First-principles data

Within HSE06, substitutional Sr on the Hf site in ordered Hf0.5Zr0.5O2 (#7) (total magnetic moment 1 μB for q = +1 and 0 μB for q = 0) (remark: the same atoms are lower as another defect; the host also self-traps holes; from an extrapolated curve; such barriers missed their lab check, and real ones can be far lower) is found to have a classical capture barrier from the configuration-coordinate curves (hole capture at charge 0) of 0.05 eV and a Marcus capture barrier (hole capture at charge 0) of 0.07 eV.
A defect pair of an Al monovacancy and substitutional S on the N site in wurtzite AlN (#186) (total magnetic moment 3 μB for q = +1 and 2 μB for q = 0) was studied in HISS (remark: the spin is unsure; such barriers missed their lab check, and real ones can be far lower), where its classical capture barrier from the configuration-coordinate curves (hole capture at charge 0) equals 0.42 eV and its Marcus capture barrier (hole capture at charge 0) equals 0.40 eV.
Within HSE06, substitutional La on the Hf site in HfO2 (#29) (total magnetic moment 3 μB for q = +2 and 2 μB for q = +1) (remark: the same atoms are lower as another defect; the spin is unsure; such barriers missed their lab check, and real ones can be far lower) is found to have a classical capture barrier from the configuration-coordinate curves (hole capture at charge +1) of 0.13 eV.
A native C interstitial in 3C-SiC (#216) (total magnetic moment 0 μB for q = +2 and 1 μB for q = +1) was studied in HSE06 (remark: from an extrapolated curve; such barriers missed their lab check, and real ones can be far lower), where its classical capture barrier from the configuration-coordinate curves (electron capture at charge +2) equals 0.15 eV.